Simulation summary

Within HSE06, substitutional Li on the C site in β-silicon carbide (charge +3, Li relaxed off the site, like an interstitial beside a vacancy) (remark: from a small supercell, whose images affect the defect strongly) is found to have a Li–C distance for the 3 nearest C atoms among the neighbors of Li and of its initial site of 1.93 Å, a spring constant for stretching between lithium and each of the 3 closest carbon atoms adjacent to it or to its initial position of 4.8 eV/Å², a Li–Si distance for the 3 nearest Si atoms among the neighbors of Li and of its initial site of 2.30 Å, a spring constant for stretching between lithium and each of the 3 closest silicon atoms adjacent to it or to its initial position of 4.6 eV/Å², a d(Li–Si) for the 4th–6th nearest Si atoms among those neighbouring Li or its original site of 2.33 Å and a longitudinal spring constant between lithium and its 4th through 6th nearest silicon atoms among the neighbors of its relaxed and initial positions of 3.7 eV/Å².